First-principles data

ordered PtGe0.5Si0.5(100) slab (space group #51), 9.8 Å film by DFT (PBEsol) → average nearest-neighbor distance 2.456 Å, z_max − z_min of the slab's atomic positions 7.637 Å, shortest interatomic distance d_min 2.410 Å
tungsten silicide (WSi2), slab model of the (001) surface, about 12 Å thick, with Ge for the outermost Si by SCAN → average DOS within approximately ±0.2 eV of the Fermi level 0.507 states/eV per atom